Ge1 Li1 Mg1 Na1 Se4 (No. 82) by r²SCAN+rVV10 -> E<sub>f</sub> -1.04 eV per atom